DFT results

Within r2SCAN+rVV10, C₁₄H₁₈BrNOS in P2₁ is found to have an elastic constant (C11) of 26.1 GPa, an elastic constant (C12) of 5.1 GPa, an elastic constant (C13) of 9.1 GPa, an elastic constant (C22) of 19.8 GPa, an elastic constant (C23) of 7.7 GPa and an elastic constant (C33) of 13.4 GPa. C₄H₄ClN₃ in P2₁/c was studied in r2SCAN+rVV10, where its elastic constant (C46) equals -2.2 GPa. TiNb₂Au in P4mm was studied in DFT-r2SCAN, where its elastic constant (C11) equals 224 GPa, its elastic constant (C12) equals 149 GPa, its elastic constant (C13) equals 124 GPa, its elastic constant (C33) equals 238 GPa, its elastic constant (C44) equals 47.8 GPa and its elastic constant (C66) equals 52.2 GPa. defect chalcopyrite ZnGa2Te4 in I-4 was studied in r2SCAN+rVV10, where its elastic constant (C16) equals 0.2 GPa. MgSnP₂O₇ in P2₁/c was studied in DFT-r2SCAN, where its elastic constant (C44) equals 30.1 GPa, its elastic constant (C55) equals 49.4 GPa, its elastic constant (C66) equals 41.0 GPa, its elastic constant (C15) equals -9.3 GPa, its elastic constant (C25) equals -10.1 GPa and its elastic constant (C35) equals 17.4 GPa. Within DFT-r2SCAN, Pt3Ge2Si2 in C2/m is found to have an elastic constant (C44) of 71.4 GPa, an elastic constant (C55) of 61.9 GPa, an elastic constant (C66) of 87.7 GPa, an elastic constant (C15) of -20.3 GPa, an elastic constant (C25) of 2.3 GPa and an elastic constant (C35) of 0.9 GPa. ScPd4Zn3 in R-3m was studied in DFT-r2SCAN (remark: elastically unstable), where its elastic constant (C11) equals 211 GPa, its elastic constant (C12) equals 127 GPa, its elastic constant (C13) equals 97.8 GPa, its elastic constant (C33) equals 244 GPa, its elastic constant (C44) equals 14.4 GPa and its elastic constant (C14) equals -34.2 GPa. Cu2NiGeO4 in P2/m was studied in r2SCAN+U, where its elastic constant (C46) equals 0.7 GPa. Y₂Mg₃Ag₂ in C2/m was studied in DFT-r2SCAN, where its elastic constant (C11) equals 83.0 GPa, its elastic constant (C12) equals 47.1 GPa, its elastic constant (C13) equals 41.2 GPa, its elastic constant (C22) equals 88.9 GPa, its elastic constant (C23) equals 45.0 GPa and its elastic constant (C33) equals 80.0 GPa. Zr₆ON in R-3 was studied in DFT-r2SCAN, where its elastic constant (C11) equals 223 GPa, its elastic constant (C12) equals 104 GPa, its elastic constant (C13) equals 92.9 GPa, its elastic constant (C33) equals 224 GPa, its elastic constant (C44) equals 79.5 GPa and its elastic constant (C14) equals -17.0 GPa. Ba₂Mo₂N₅ in C2/m was studied in DFT-r2SCAN, where its elastic constant (C11) equals 157 GPa, its elastic constant (C12) equals 93.4 GPa, its elastic constant (C13) equals 45.9 GPa, its elastic constant (C22) equals 191 GPa, its elastic constant (C23) equals 75.0 GPa and its elastic constant (C33) equals 122 GPa. BaMg₁₁Au in C2/m was studied in DFT-r2SCAN, where its elastic constant (C44) equals 39.1 GPa, its elastic constant (C55) equals 18.2 GPa, its elastic constant (C66) equals 14.1 GPa, its elastic constant (C15) equals -0.7 GPa, its elastic constant (C25) equals -8.7 GPa and its elastic constant (C35) equals 2.5 GPa. La4IrGe3 in Pmm2 was studied in DFT-r2SCAN, where its elastic constant (C11) equals 91.8 GPa, its elastic constant (C12) equals 54.6 GPa, its elastic constant (C13) equals 64.0 GPa, its elastic constant (C22) equals 109 GPa, its elastic constant (C23) equals 55.7 GPa and its elastic constant (C33) equals 87.5 GPa. Nb₄P₂S₂₁ in C2 was studied in r2SCAN+rVV10, where its elastic constant (C44) equals 17.4 GPa, its elastic constant (C55) equals 6.8 GPa, its elastic constant (C66) equals 10.9 GPa, its elastic constant (C15) equals 3.5 GPa, its elastic constant (C25) equals -0.1 GPa and its elastic constant (C35) equals -19.7 GPa. Within r2SCAN+rVV10, Sn₂SF₂ in C2/m is found to have an elastic constant (C46) of 1.6 GPa. YNiF₆ in P-1 was studied in r2SCAN+U, where its elastic constant (C44) equals 25.6 GPa, its elastic constant (C55) equals 42.6 GPa, its elastic constant (C66) equals 24.8 GPa, its elastic constant (C14) equals -16.7 GPa, its elastic constant (C15) equals -14.7 GPa and its elastic constant (C16) equals 1.3 GPa. Within DFT-r2SCAN, CoCrN₂ in R3m is found to have an elastic constant (C11) of 297 GPa, an elastic constant (C12) of 165 GPa, an elastic constant (C13) of 123 GPa, an elastic constant (C33) of 288 GPa, an elastic constant (C44) of 36.3 GPa and an elastic constant (C14) of -24.1 GPa. Within r2SCAN+U, Ni4GeVO8 in I-4m2 is found to have an elastic constant (C11) of 321 GPa, an elastic constant (C12) of 138 GPa, an elastic constant (C13) of 150 GPa, an elastic constant (C33) of 312 GPa, an elastic constant (C44) of 86.5 GPa and an elastic constant (C66) of 55.7 GPa. Within DFT-r2SCAN, La₃Ag₄Al₂ in C2/m is found to have an elastic constant (C44) of 21.7 GPa, an elastic constant (C55) of 18.2 GPa, an elastic constant (C66) of 18.2 GPa, an elastic constant (C15) of -8.8 GPa, an elastic constant (C25) of -9.2 GPa and an elastic constant (C35) of -10.9 GPa. SrZrPd2 in P4/mmm was studied in DFT-r2SCAN, where its elastic constant (C11) equals 130 GPa, its elastic constant (C12) equals 65.8 GPa, its elastic constant (C13) equals 45.8 GPa, its elastic constant (C33) equals 130 GPa, its elastic constant (C44) equals 22.3 GPa and its elastic constant (C66) equals 36.8 GPa. Within DFT-r2SCAN, BaB₅O₇F₃ in Cmc2₁ is found to have an elastic constant (C44) of 7.1 GPa, an elastic constant (C55) of 89.5 GPa and an elastic constant (C66) of 5.6 GPa. Cu₃Cr₂O₈ in P-1 was studied in r2SCAN+U, where its elastic constant (C11) equals 154 GPa, its elastic constant (C12) equals 70.7 GPa, its elastic constant (C13) equals 72.1 GPa, its elastic constant (C22) equals 99.9 GPa, its elastic constant (C23) equals 54.1 GPa and its elastic constant (C33) equals 144 GPa. Within DFT-r2SCAN, Ba6Sn2P in P21/c is found to have an elastic constant (C44) of 12.4 GPa, an elastic constant (C55) of 9.9 GPa, an elastic constant (C66) of 11.8 GPa, an elastic constant (C15) of -0.3 GPa, an elastic constant (C25) of 0.4 GPa and an elastic constant (C35) of 0.9 GPa. HfRhP in Pnma was studied in DFT-r2SCAN, where its elastic constant (C11) equals 311 GPa, its elastic constant (C12) equals 175 GPa, its elastic constant (C13) equals 143 GPa, its elastic constant (C22) equals 336 GPa, its elastic constant (C23) equals 154 GPa and its elastic constant (C33) equals 389 GPa.